compound, symmetry, theory, result
Hf2CS MAX phase, -, DFT (PBEsol), "ρab (phonon-limited, 300 K) 10.25 μΩ-cm; ρc (phonon-limited, 300 K) 17.85 μΩ-cm; dimensionless electron–phonon coupling λel-ph 0.136; mean free path le of conduction electrons at 300 K 25.12 nm"
rock-salt magnesium selenide, #225, PET-OMAD-S+D3(BJ) (machine-learned potential), "lattice thermal conductivity at 300 K, averaged over x, y and z 14.19 W m-1 K-1; isotopically pure lattice thermal conductivity κ_pure at 300 K, averaged over x, y and z 14.79 W m-1 K-1"